Computed values

Q: What does HSE06 on r2SCAN geometries give for an O atom (neighbours In at 2.10 Å (which has 6 O), In at 2.13 Å (6 O), In at 2.18 Å (5 O), In at 2.39 Å (4 O); 3.07 Å from the defect) at an O vacancy (charge 0; the missing O was bonded to 4 In; nearest metals In at 1.9 Å, In at 2.2 Å, In at 2.3 Å, In at 2.7 Å and In at 3.9 Å) in amorphous In-Ga-Zn oxide (In:Ga:Zn = 4:1:1) (remark: such values missed their lab check; a learned potential made the glass)?
A: The quadrupole coupling C_Q of ¹⁷O is 3.08 MHz and the field-gradient asymmetry η is 0.69.

Task: estimate the HSE06 on r2SCAN geometries result for an O atom (bonded to 4 Zn; 3.35 Å from the defect) at an O vacancy (charge 0; the missing O was bonded to 1 In and 2 Zn; nearest metals Zn at 1.4 Å, Zn at 1.7 Å, In at 1.9 Å, Zn at 3.4 Å and Zn at 3.5 Å) in amorphous indium zinc oxide with an atomic In:Zn ratio of 1:1 (remark: such values missed their lab check; a learned potential made the glass).
Answer: quadrupole coupling C_Q of ¹⁷O 3.08 MHz

Q: What does LAK on r2SCAN geometries give for an O atom (bonded to 4 In at 2.07 to 2.46 Å) in amorphous In-Ga-Zn-O (In:Ga:Zn = 5:1:3) (quenched, defect-free, sample ID 5) (remark: such values missed their lab check; a learned potential made the glass)?
A: The quadrupole coupling C_Q of ¹⁷O is 1.76 MHz.

Q: What does HSE06 on r2SCAN geometries give for an O atom (bonded to 2 In and 2 Zn; 3.03 Å from the defect) at an O vacancy with one H 3.3 Å away (charge -1; as H on metal; the missing O was bonded to 3 In and 1 Zn; the metals nearest to the vacant site are In at 1.8 Å, In at 1.9 Å, In at 2.0 Å, In at 3.4 Å and In at 3.5 Å) in amorphous In-Zn oxide (In:Zn = 2:1) (remark: such values missed their lab check; a learned potential made the glass; metals trap two of the electrons, and in HSE06 such forms are almost never as stable as charge +1)?
A: The quadrupole coupling C_Q of ¹⁷O is 1.46 MHz.